First-principles data

At the GGA-PBEsol level, Au4InBi in R3, #146 (+3% uniaxial strain along [0001]) (remark: doubtful) shows a longest distance from In to its first shell of neighbours of 3.478 Å.
According to RPBE, Co2AgSn in Fm-3m, #225 (remark: not the ground state) has a density of states within about 0.2 eV of the Fermi level of 1.399 states/eV per atom, a mean Fermi velocity of 2.562 10⁵ m/s, a spin polarisation near the Fermi level of -65.30 % and a largest spin moment on one atom of 1.116 μB.
According to LDA, Zn2Hg2SeTe3 in Cm (remark: doubtful: it includes the strain energy of another functional's geometry) has an energy of formation of -0.20 eV/atom.
At the GGA-PBE level, Pt2HgSe3 in P-3m1 shows a density of states within about 0.4 eV of the Fermi level of 0.196 states/eV per atom.